Relaxed structures from a DFT study of Hf on Zr's site next to a vacancy of O in ZrO2 (P21/c); on the O site with 4 Zr at 2.15 to 2.27 Å

They can include metastable forms, forms that only their symmetry keeps from distorting, and reference structures, such as a clean host or a free molecule. Many lattices were held, and may come from another functional. Learned potentials proposed many of the starting structures, and made any amorphous part.

A supercell with the defect (1 Hf, 95 O and 47 Zr atoms), relaxed in r2SCAN:
143
Lattice="-4.2917 -10.4497 -5.2508 4.2917 -10.4497 5.2508 -11.1685 5.2249 5.2802" pbc="T T T"
Zr -3.378 -10.233 -3.743
O -4.949 -9.111 -2.77
O -4.487 -11.793 -2.5
O -4.487 -6.567 -2.501
O -2.619 -14.773 -1.827
O -2.619 -9.557 -1.828
O -7.766 -9.545 -1.823
O -2.619 -4.328 -1.827
Zr -6.056 -10.669 -1.518
Zr -6.058 -5.447 -1.51
Zr -3.817 -13.281 -1.097
Zr -8.971 -8.054 -1.093
Zr -3.813 -8.059 -1.107
O -2.116 -17.379 -0.791
O -7.258 -12.16 -0.787
O -2.104 -12.163 -0.789
O -12.421 -6.932 -0.764
O -7.259 -6.936 -0.778
O -2.103 -6.939 -0.794
O -0.235 -19.637 -0.199
O -5.388 -14.402 -0.11
O -0.24 -14.401 -0.123
O -10.542 -9.174 -0.105
O -5.386 -9.175 -0.123
O -0.233 -9.177 -0.12
O -10.543 -3.955 -0.102
O -5.393 -3.955 -0.104
O -0.238 -3.952 -0.123
O -4.918 -11.718 0.13
O -10.075 -6.498 0.14
O -4.916 -6.496 0.131
O -3.048 -13.961 0.805
O -8.2 -8.74 0.811
O -3.046 -8.736 0.8
O -13.353 -3.52 0.829
O -8.202 -3.513 0.816
O -3.05 -3.512 0.804
Zr -1.335 -18.063 1.097
Zr -6.485 -12.843 1.118
Zr -1.334 -12.842 1.11
Zr -11.643 -7.622 1.128
Zr -6.485 -7.616 1.117
Zr -1.335 -7.616 1.109
Zr -11.642 -2.395 1.126
Zr -6.491 -2.393 1.123
Zr -1.337 -2.397 1.114
Zr -4.248 -15.456 1.533
Zr 0.904 -15.456 1.519
Zr -9.393 -10.228 1.535
Zr -4.245 -10.229 1.529
Zr 0.908 -10.225 1.521
Zr -9.403 -5.008 1.54
Zr -4.251 -5.005 1.538
Zr 0.904 -5.005 1.52
Zr -4.248 0.22 1.529
O -2.535 -16.581 1.839
O -7.69 -11.35 1.845
O -2.535 -11.348 1.839
O -2.539 -6.125 1.839
O -7.686 -0.891 1.841
O -2.537 -0.901 1.836
O -12.846 -6.131 1.862
O -7.69 -6.128 1.852
O -5.82 -14.334 2.519
O -0.668 -14.334 2.512
O -10.972 -9.126 2.525
O -5.818 -9.108 2.514
O -0.659 -9.11 2.51
O -10.97 -3.886 2.53
O -5.826 -3.883 2.538
O -0.669 -3.885 2.512
O -5.817 1.343 2.518
O -5.339 -17.012 2.765
O -10.539 -11.858 2.757
O -5.346 -11.791 2.76
O -0.192 -11.79 2.754
O -10.506 -6.575 2.77
O -5.351 -6.564 2.76
O -0.199 -6.566 2.751
O -10.502 -1.338 2.771
O -5.347 -1.34 2.761
O -8.654 -14.781 3.434
O -3.477 -14.777 3.434
O -8.641 -9.565 3.445
O -3.477 -9.55 3.431
O 1.702 -9.539 3.416
O -8.635 -4.332 3.447
O -3.48 -4.322 3.434
O -8.633 0.904 3.442
Zr -6.931 -15.898 3.744
Zr -1.768 -10.672 3.741
Zr -1.767 -5.445 3.741
Zr -6.919 -0.214 3.744
Zr -12.083 -10.673 3.753
Zr -6.916 -10.673 3.75
Zr -12.073 -5.445 3.761
Zr -6.924 -5.447 3.754
Zr -12.074 -0.219 3.757
Zr 0.476 -8.063 4.148
Zr -9.826 -13.286 4.155
Zr -4.68 -13.284 4.162
Zr 0.47 -13.285 4.154
Zr -9.837 -8.063 4.171
Zr -4.681 -8.056 4.162
Zr -9.828 -2.831 4.172
Zr -4.679 -2.829 4.171
Zr -9.836 2.4 4.17
O -8.1 -12.171 4.471
O -2.966 -12.167 4.469
O 2.186 -12.166 4.458
O -8.129 -6.941 4.477
O -2.971 -6.934 4.471
O -8.109 -1.722 4.459
O -6.253 -9.181 5.148
O -1.094 -9.181 5.137
O -6.264 -3.957 5.196
O -10.937 -11.715 5.398
O -5.771 -11.722 5.394
O -0.627 -11.724 5.383
O -10.93 -6.495 5.403
O -5.788 -6.505 5.385
O -0.627 -6.497 5.382
O -10.932 -1.271 5.4
O -5.774 -1.264 5.388
O -10.946 3.955 5.398
O 1.251 -8.743 6.044
O -9.066 -8.734 6.073
O -3.91 -8.737 6.059
O -9.057 -3.509 6.079
O -3.902 -3.51 6.059
O -9.069 1.718 6.07
Zr -7.354 -7.611 6.377
Zr -2.201 -7.613 6.372
Zr -7.34 -2.386 6.374
Zr -5.111 -10.227 6.79
Zr -5.12 -4.991 6.787
O -8.55 -11.346 7.104
O -8.545 -6.116 7.119
O -3.394 -6.139 7.117
O -8.557 -0.888 7.103
O -6.679 -9.093 7.779
O -6.225 -6.529 8.03
Hf -7.795 -5.468 9.016
